| compound | space group | system | functional | remark | substitution energy [eV] |
|---|---|---|---|---|---|
| W₂Se₃Te | P3m1, No. 156 | Sb_Te, 1-in-4 replacement | PBE | doubtful: it includes the strain energy of another functional's geometry | 1.26 |
| HfZrGe₂O₈ | I4̄, No. 82 | Bi_Ge (site 2 of 2), 1-in-4 replacement | PET-OMat-S (machine-learned potential) | - | 3.46 |
| HfSnGe₂O₈ | I4̄, No. 82 | Sb_Ge (site 1 of 2), 1-in-8 replacement | PBEsol | doubtful: it includes the strain energy of another functional's geometry | 1.61 |
| Cu2ZnSiSe4 | I-4 | In substituting for Zn, 1 in 4 | r2SCAN+D3(BJ)-ATM | - | 1.71 |
| ScTiN₂ | Pmmn, No. 59 | Zr_Ti, 1-in-8 replacement | PBE | - | -0.01 |
| trigonal Se | - | Sb_Se, 1-in-27 replacement | rev-vdW-DF2 | doubtful: it includes the strain energy of another functional's geometry | -0.01 |
| SnPtS4 | P3m1 | Bi substituting for Sn (site 1 of 2), 1 in 6 | LDA | doubtful: it includes the strain energy of another functional's geometry | 1.27 |
| WMoSi₄ | Fddd, No. 70 | Cr_Mo, 1-in-4 replacement | PBEsol | - | 0.61 |
| NbTaAl₆ | Cmmm, No. 65 | Ge_Al (site 2 of 3), 1-in-24 replacement | PBEsol | - | 0.49 |
| ZrTiN2 | R-3m | W substituting for Ti, 1 in 7 | PBE | - | 3.27 |
| GeSi₅N₈ | I4̄, No. 82 | B_Si (site 2 of 2), 1-in-10 replacement | SevenNet-0 (machine-learned potential) | - | 2.22 |
| WAl₄ | I4/m, No. 87 | Ta_W, 1-in-5 replacement | RPBE | doubtful: it includes the strain energy of another functional's geometry | -0.34 |